DFT results

Q: What does DFT-PBEsol give for α-HGaO2 (Pnma) (uniaxially strained by +0.75% along [010])?
A: The longest distance from H to its first shell of neighbours is 1.042 Å and the mean transverse strain is -0.189 %.

Q: What does rev-vdW-DF2 give for H2MnO2 (C2/m) (uniaxially strained by -1% along [100])?
A: The longest distance from H to its first shell of neighbours is 0.980 Å and the mean transverse strain is 0.313 %.

Q: What does DFT-PBEsol give for MgCdHF3 (Cmcm) (at 9 GPa)?
A: The longest distance from H to its first shell of neighbours is 1.722 Å and the change in volume is -9.623 %.

Task: estimate the DFT-PBE result for LaOH (Fddd) (under 12 GPa).
Answer: longest distance from H to its first shell of neighbours 2.277 Å and change in volume -11.06 %

Q: What does DFT-PBEsol give for CrScH2 (Pmmm) (uniaxially strained by +2% along [001])?
A: The longest distance from H to its first shell of neighbours is 1.987 Å and the mean transverse strain is -0.645 %.

Task: estimate the PBE+D3(BJ) result for SrH4O3 (Pmc2_1).
Answer: longest distance from H to its first shell of neighbours 1.016 Å

Q: What does DFT-PBEsol give for AlScTe2H2 (Pmm2) (under 16 GPa)?
A: The longest distance from H to its first shell of neighbours is 1.923 Å and the change in volume is -18.17 %.

Q: What does DFT-PBEsol give for MgNaHBr2 (Pmmm) (under 2 GPa)?
A: The longest distance from H to its first shell of neighbours is 1.822 Å and the change in volume is -5.417 %.

Q: What does DFT-PBEsol give for MgHgH3F (Amm2) (at 2 GPa)?
A: The longest distance from H to its first shell of neighbours is 2.056 Å and the change in volume is -4.378 %.

Q: What does DFT-PBEsol give for Mg3CaH8 (Immm) (under 6 GPa)?
A: The longest distance from H to its first shell of neighbours is 2.251 Å and the change in volume is -10.43 %.

Task: estimate the DFT-PBEsol result for HFeO2 (P-1) (under 2 GPa).
Answer: longest distance from H to its first shell of neighbours 1.205 Å and change in volume -1.307 %

Task: estimate the DFT-PBEsol result for SnZrCo2H6 (Amm2).
Answer: longest distance from H to its first shell of neighbours 1.729 Å

Task: estimate the DFT-PBEsol result for VTaH (Cm) ((001) in-plane biaxial strain of +1%).
Answer: longest distance from H to its first shell of neighbours 1.959 Å and strain normal to the (001) plane -1.592 %

Task: estimate the DFT-PBE result for H2CoSeO5 (C2/c) (-1% biaxial strain in the (001) plane).
Answer: longest distance from H to its first shell of neighbours 1.001 Å and strain normal to the (001) plane 0.679 %